compound; symmetry; method; result
AuRb2CsO; P4/mmm; r2SCAN+rVV10; "modulus of the rubidium nuclear quadrupole coupling e²Qq/h 66.5 MHz; highest NQR transition frequency for Rb 33.3 MHz; oxygen electric field gradient (Vzz) -1.56 ×10²¹ V/m²; asymmetry parameter η of the O EFG tensor 0.00; modulus of the oxygen nuclear quadrupole coupling e²Qq/h 0.966 MHz; highest NQR transition frequency for O 0.290 MHz"
RuNi2Nb; P4/mmm; r2SCAN; "modulus of the nickel nuclear quadrupole coupling e²Qq/h 9.52 MHz; highest NQR transition frequency for Ni 4.77 MHz; ruthenium electric field gradient (Vzz) -7.17 ×10²¹ V/m²; asymmetry parameter η of the Ru EFG tensor 0.00; modulus of the ruthenium nuclear quadrupole coupling e²Qq/h 79.8 MHz; highest NQR transition frequency for Ru 23.9 MHz"
BiScIn2S6; P21/m; r2SCAN+rVV10; "modulus of the scandium nuclear quadrupole coupling e²Qq/h 12.8 MHz; highest NQR transition frequency for Sc 2.66 MHz"
RuPt3Ba2O12; R-3m; r2SCAN; "modulus of the ruthenium nuclear quadrupole coupling e²Qq/h 33.8 MHz; highest NQR transition frequency for Ru 10.2 MHz"
AlZnMg14; Amm2; r2SCAN; "modulus of the aluminum nuclear quadrupole coupling e²Qq/h 3.48 MHz; highest NQR transition frequency for Al 1.03 MHz"
DyAlGe; Cmcm; r2SCAN; "modulus of the germanium nuclear quadrupole coupling e²Qq/h 30.1 MHz; highest NQR transition frequency for Ge 4.93 MHz"
C12H4Cl8CrN2; C2/c; r2SCAN+rVV10; "modulus of the nitrogen nuclear quadrupole coupling e²Qq/h 1.05 MHz; highest NQR transition frequency for N 0.958 MHz"
TcK2I4Cl2; C2/m; r2SCAN+rVV10; "modulus of the technetium nuclear quadrupole coupling e²Qq/h 16.7 MHz; highest NQR transition frequency for Tc 2.78 MHz; iodine electric field gradient (Vzz) 46.9 ×10²¹ V/m²; asymmetry parameter η of the I EFG tensor 0.15; modulus of the iodine nuclear quadrupole coupling e²Qq/h 780 MHz; highest NQR transition frequency for I 233 MHz"
PtSO4; Ibam; r2SCAN+rVV10; "modulus of the oxygen nuclear quadrupole coupling e²Qq/h 8.68 MHz; highest NQR transition frequency for O 2.41 MHz"
AlCoV2; I4/mmm; r2SCAN; "modulus of the aluminum nuclear quadrupole coupling e²Qq/h 1.29 MHz; highest NQR transition frequency for Al 0.387 MHz"
Lu2CuPo2O14S2; P-1; r2SCAN+U; "modulus of the sulfur nuclear quadrupole coupling e²Qq/h 1.97 MHz; highest NQR transition frequency for S 0.991 MHz"
CoCuF5; Immm; r2SCAN+U; "modulus of the cobalt nuclear quadrupole coupling e²Qq/h 19.9 MHz; highest NQR transition frequency for Co 4.06 MHz"
SrScZn2Ga2; P-3m1; r2SCAN; "modulus of the scandium nuclear quadrupole coupling e²Qq/h 4.30 MHz; highest NQR transition frequency for Sc 0.921 MHz; zinc electric field gradient (Vzz) 5.52 ×10²¹ V/m²; asymmetry parameter η of the Zn EFG tensor 0.00; modulus of the zinc nuclear quadrupole coupling e²Qq/h 16.3 MHz; highest NQR transition frequency for Zn 4.89 MHz"
BaCuZnP2; C2/m; r2SCAN; "modulus of the copper nuclear quadrupole coupling e²Qq/h 14.6 MHz; highest NQR transition frequency for Cu 7.31 MHz; zinc electric field gradient (Vzz) 4.04 ×10²¹ V/m²; asymmetry parameter η of the Zn EFG tensor 0.35; modulus of the zinc nuclear quadrupole coupling e²Qq/h 11.9 MHz; highest NQR transition frequency for Zn 3.49 MHz"
Sn2CoCa; Cmcm; r2SCAN; "modulus of the cobalt nuclear quadrupole coupling e²Qq/h 42.0 MHz; highest NQR transition frequency for Co 8.75 MHz; tin electric field gradient (Vzz) 14.9 ×10²¹ V/m²; asymmetry parameter η of the Sn EFG tensor 0.29"
TlLiNaBr3; P21/m; r2SCAN+rVV10; "modulus of the lithium nuclear quadrupole coupling e²Qq/h 0.035 MHz; highest NQR transition frequency for Li 0.018 MHz; thallium electric field gradient (Vzz) 5.76 ×10²¹ V/m²; asymmetry parameter η of the Tl EFG tensor 0.43"
NaMgSbSe3; P21/m; r2SCAN+rVV10; "modulus of the magnesium nuclear quadrupole coupling e²Qq/h 2.90 MHz; highest NQR transition frequency for Mg 0.850 MHz; antimony electric field gradient (Vzz) 1.60 ×10²¹ V/m²; asymmetry parameter η of the Sb EFG tensor 0.54; modulus of the antimony nuclear quadrupole coupling e²Qq/h 21.0 MHz; highest NQR transition frequency for Sb 6.00 MHz"
VK2Br4Cl2; C2/m; r2SCAN+U+rVV10; "modulus of the vanadium nuclear quadrupole coupling e²Qq/h 6.57 MHz; highest NQR transition frequency for V 1.41 MHz; bromine electric field gradient (Vzz) 23.9 ×10²¹ V/m²; asymmetry parameter η of the Br EFG tensor 0.12; modulus of the bromine nuclear quadrupole coupling e²Qq/h 179 MHz; highest NQR transition frequency for Br 89.5 MHz"
AmBiCaSrO6; P-1; r2SCAN; "modulus of the calcium nuclear quadrupole coupling e²Qq/h 3.70 MHz; highest NQR transition frequency for Ca 0.779 MHz"
Zn3Au4MgLa2; P-4m2; r2SCAN; "modulus of the magnesium nuclear quadrupole coupling e²Qq/h 3.16 MHz; highest NQR transition frequency for Mg 0.947 MHz"
BeB2H6; Ibam; r2SCAN+rVV10; "modulus of the boron nuclear quadrupole coupling e²Qq/h 0.691 MHz; highest NQR transition frequency for B 0.399 MHz"
Zn3Cu2Pd2; C2/m; r2SCAN; "modulus of the copper nuclear quadrupole coupling e²Qq/h 9.93 MHz; highest NQR transition frequency for Cu 5.44 MHz"
BiHgSb; C2/m; r2SCAN+rVV10; "modulus of the antimony nuclear quadrupole coupling e²Qq/h 47.2 MHz; highest NQR transition frequency for Sb 14.1 MHz"
NaHoGeO4; Pnma; r2SCAN; "modulus of the germanium nuclear quadrupole coupling e²Qq/h 29.2 MHz; highest NQR transition frequency for Ge 4.49 MHz"